DFT results

- MoO2Br2 (Cc): B1WC theoretical smallest direct gap 2.238 eV
- Ba6PtAg (Amm2), on the lattice of Ca6PtAg: r2SCAN mean distance to the nearest neighbour 3.169 Å, mean distance from the Ba site to its first shell of neighbours 3.187 Å
- LiGeNO (Pmmn, no. 59): PBEsol mean electronic relative permittivity 5.246, long-wavelength refractive index (mean over directions) 2.290
- SnHfO₃ (P2₁/m, no. 11): mBEEF formation energy -2.79 eV/atom
- AlSb₃Nb₄O₁₆ (P1, no. 1): r2SCAN (remark: doubtful) electron effective mass 1.46 m_e
- Li₂TaNbO₆ (Amm2, no. 38), ε_biax = +1% in the (001) plane, all other strains zero: AM05 energy relative to the unstrained cell 1.379 meV/atom, mean in-plane stress, positive in tension 1.860 GPa
- MgScInGa (Pmmm, no. 47): PBEsol formation energy -0.43 eV/atom
- CoBr3 (C2/m): r²SCAN+rVV10 lowest optical phonon at the zone centre (negative if imaginary) 83.39 cm⁻¹
- RaSrSTe (R3m, no. 160), +3% uniaxial deformation along [0001]: r2SCAN (remark: without LO-TO splitting) highest zone-center phonon 178 cm-1
- Ba₃SrCd₂S₆ (Cm, no. 8): HSE06 theoretical band gap 3.05 eV
- RuRh₂Zn (I-4m2, no. 119): SevenNet-0 (machine-learned potential) lowest optical phonon at the zone centre (negative if imaginary) 65.19 cm⁻¹
- BaCu₂HfSe₄ (I222, no. 23): SCAN (remark: doubtful: it includes the strain energy of another functional's geometry) formation energy -1.12 eV/atom
- Zr2PdSi2 (Immm): PET-OMat-S (machine-learned potential) lowest optical phonon at the zone centre (negative if imaginary) 117.2 cm⁻¹
- Lu2Ni2GeSi (P-6m2): PET-OMat-S (machine-learned potential) lowest optical phonon at the zone centre (negative if imaginary) -64.72 cm⁻¹
- RhPd₅ (P4/mmm, no. 123): r²SCAN+D3(BJ)-ATM volume 14.6 Å³/atom
- Ca₄N₂HI (R-3m, no. 166): PBE0+SOC bulk modulus 54 GPa